{"formula": "isolated Pd⁰–Xe⁰ atom pair", "case": "energies in the center-of-mass system, classical scattering by the repulsive branch of the lowest state identified", "xc": "scalar-relativistic CCSD(T)", "remark": "not checked against measurements; less sure, as one determinant describes the pair poorly", "transport cross-section σ_tr at E = 300 eV [Å²]": 3.56, "transport cross-section σ_tr at E = 1000 eV [Å²]": 2.03, "transport cross-section σ_tr at E = 3000 eV [Å²]": 1.10}
{"formula": "gaseous MnBr(CO)2", "case": "name: bromodicarbonylmanganese", "xc": "binary-encounter-Bethe (BEB) theory on Hartree-Fock orbitals with an ωB97M-V threshold", "remark": "not checked against measurements; Hartree-Fock's electronic state may differ from DFT's", "electron collisional ionisation rate coefficient in a Maxwellian plasma with kT_e = 2 eV [m³/s]": 5.2e-16, "electron collisional ionisation rate coefficient in a Maxwellian plasma with kT_e = 3 eV [m³/s]": 3.3e-15, "electron collisional ionisation rate coefficient in a Maxwellian plasma with kT_e = 5 eV [m³/s]": 1.8e-14, "electron collisional ionisation rate coefficient in a Maxwellian plasma with kT_e = 10 eV [m³/s]": 8.5e-14}
{"formula": "amorphous In-Ga-Zn oxide (In:Ga:Zn = 1:1:2)", "case": "In atom (bonded to 6 O at 2.04 to 2.26 Å), defect-free, quenched sample 1", "xc": "r²SCAN with semicore states", "remark": "such values missed their lab check, which had only other elements; a learned potential made the glass", "¹¹⁵In nuclear quadrupole coupling constant (C_Q) [MHz]": -172}
{"formula": "amorphous InGaZnO₄ quenched at 270 K/ps", "case": "O atom (bonded to 2 Ga and 2 Zn at 1.84 to 2.24 Å), melt-quench model no. 3, without defects", "xc": "HSE06 on r²SCAN geometries", "remark": "such values missed their lab check; a learned potential made the glass", "¹⁷O quadrupolar coupling constant C_Q [MHz]": -3.10}
{"formula": "formation of 2 OH* from H₂O* and O* on the Si-terminated (111) facet of CoSi₂", "xc": "harmonic transition-state theory on RPBE//rev-vdW-DF2", "remark": "a lower minimum than the products' lies just after the saddle; no saddle, as the path falls straight to the products", "log10 of the backward rate constant in site⁻¹ s⁻¹ at 300 °C and unit coverages": 4.0}
{"formula": "GaAs (F-43m) with Si on 6.25% of the As sites (1.4×10²¹ cm⁻³)", "case": "periodic array of neutral dopants, at the undoped r2SCAN lattice, no spin-orbit coupling", "xc": "LAK on r²SCAN geometries", "remark": "the same calculation in HSE06 missed its lab check", "theoretical bandgap shift upon doping, measured between the host-like band edges [eV]": 0.001}
{"formula": "ZnO (P63mc) with Al on 2.08% of the Zn sites (8.8×10²⁰ cm⁻³)", "case": "periodic array of neutral dopants, at the undoped r2SCAN lattice, no spin-orbit coupling", "xc": "HSE06 on r²SCAN geometries", "remark": "not checked against measurements", "Fermi level referenced to the CBM in the charged, jellium-compensated undoped cell with as many conduction electrons [eV]": 1.038}
{"formula": "wurtzite ZnO with 25% Be on the cation sublattice", "case": "(0001) layer biaxially strained by +3%, one Zn₃₆Be₁₂O₄₈ quasirandom cell, no configurational averaging", "xc": "r²SCAN", "remark": "not checked against measurements", "thickness coupling coefficient kt² [%]": 13.5}
{"formula": "O diffusion along the Σ3 (110) twist grain boundary in bcc Mo", "xc": "r²SCAN", "remark": "this method missed its lab check", "excess energy of O on a substitutional site over the most favorable O configuration there [eV]": 1.27, "interstitial O energy relative to the most stable O site there [eV]": 0.00}
{"formula": "Al-terminated RuAl(100) slab with I substituted at one Al site 2.8 Å below the surface", "xc": "rev-vdW-DF2", "height of the iodine atom over the uppermost atoms of the pristine surface [Å]": -2.80, "off-site displacement of I [Å]": 0.01, "shortest I–Ru distance [Å]": 2.57, "shortest I–Al distance [Å]": 3.02, "QTAIM charge of I [e]": 0.11, "Δr_max (host atoms) [Å]": 0.22}
{"formula": "amorphous SiO₂ film surface with an areal OH density of 4.1/nm²", "case": "H2O adsorbed on a full inhibitor layer of bis(dimethylamino)dimethylsilane (bound by SiMe2(NMe2)2 + H* → SiC4H12N* + C2H7N; 2.1 per nm²), surface cell area 1.45 nm², p = 10 Pa", "xc": "transition-state theory on optB88-vdW//r²SCAN+rVV10", "remark": "r2SCAN+rVV10 missed its lab check on layers' densities and losses; one patch of a glass that a learned potential made; the slab has a lower form", "log10(equilibrium coverage) of the molecularly adsorbed species at 250 °C, as a fraction of sites and with reactions neglected": -6.6}
{"formula": "gaseous ZrH2Cl", "case": "name: chlorodihydridozirconium", "xc": "B2GP-PLYP-D3(BJ)//ωB97X-D3(BJ)", "remark": "not checked against measurements; a structure keeps a stray imaginary mode", "vertical ionisation energy (VIE) [eV]": 7.92, "first adiabatic ionization energy [eV]": 7.49, "vertical electron affinity [eV]": 0.78}